Computed values

According to ωB97M-V without VV10//ωB97X-D3(BJ), gaseous In(OMe)2 (name: dimethoxoindium) has a total dipole moment of 2.87 D.
At the ωB97M-V without VV10//ωB97X-D3(BJ) level, gaseous SbFCl (name: chlorofluoroantimony) shows a total dipole moment of 2.86 D.
According to scalar-relativistic r²SCAN, the Lu–Bi pair (neutral atoms, isolated) (lowest state found, a positive value means Bi is the positive end of the dipole) has a dipole moment with the atoms 0.45 Å apart of -2.53 D, a dipole moment with the atoms 0.5 Å apart of -2.18 D, a dipole moment with the atoms 0.6 Å apart of -5.63 D, a dipole moment with the atoms 0.7 Å apart of -5.79 D, a dipole moment with the atoms 0.8 Å apart of -5.20 D and a dipole moment with the atoms 0.9 Å apart of -5.13 D.
According to ωB97M-V without VV10//ωB97X-D3(BJ), gaseous TaOF (name: fluorooxotantalum) (remark: spin-contaminated) has a total dipole moment of 2.96 D.
According to scalar-relativistic r²SCAN, the Y–Sn pair (neutral atoms, isolated) (lowest state found, a positive value means Sn is the positive end of the dipole) has a dipole moment with the atoms 2.2 Å apart of -4.12 D, a dipole moment with the atoms 2.4 Å apart of -3.29 D and a dipole moment with the atoms 2.6 Å apart of -3.79 D.
At the ωB97X-D3(BJ) level, gaseous PtHCl(PF3)3 shows a permanent dipole moment of 3.31 D.
According to ωB97X-D3(BJ), gaseous MoH(CH3)Cp(CO)(NO) has a permanent dipole moment of 3.48 D.
At the rev-vdW-DF2 level, gaseous NbI5, the monomer of Nb2I10 (from the crystal with space group P-1, 1 formula unit per primitive cell) shows a total dipole moment of 0.02 D and a lowest harmonic frequency of 20 cm^-1.